{"compound": "2H-AlN", "system": "Li–Ca defect pair (Li_{Al}–Ca_{Al}), charge 0, spin 1/2, about C1 symmetry, nucleus: N with 4 Al at 1.86 to 1.90 Å, 2.84 Å from the atom with the most spin", "method": "r2SCAN on HSE06 geometries", "remark": "in a test radical the isotropic part was over 25% off the all-electron value", "isotropic hyperfine parameter A_iso of ¹⁴N [MHz]": 5.83, "¹⁴N anisotropic hyperfine constant b (A∥ = a + 2b) [MHz]": 1.60}
{"compound": "BN", "space_group": "F-43m", "system": "Mg on B's site next to Si on B's site, charge +1, spin 1/2, about Cs symmetry, nucleus: N with 3 B at 1.53 to 1.54 Å and 1 Mg at 1.84 Å, with the most spin", "method": "r2SCAN on HSE06 geometries", "remark": "in a test radical the isotropic part was over 25% off the all-electron value", "isotropic hyperfine parameter A_iso of ¹⁴N [MHz]": 28.5, "¹⁴N anisotropic hyperfine constant b (A∥ = a + 2b) [MHz]": 19.8}
{"compound": "alpha-GaN", "system": "Ir substituting for Ga (Ir_{Ga}), charge -1, spin 3/2, about C3v symmetry, nucleus: N with 3 Ga at 1.90 Å and 1 Ir at 2.11 Å, 2.11 Å from the atom with the most spin", "method": "DD-PBE0 on HSE06 geometries", "isotropic hyperfine parameter A_iso of ¹⁴N [MHz]": 4.58, "¹⁴N anisotropic hyperfine constant b (A∥ = a + 2b) [MHz]": 1.09, "¹⁴N nuclear quadrupole coupling constant [MHz]": 0.03, "N↑ − N↓ in the atom's Voronoi cell [electrons]": 0.155}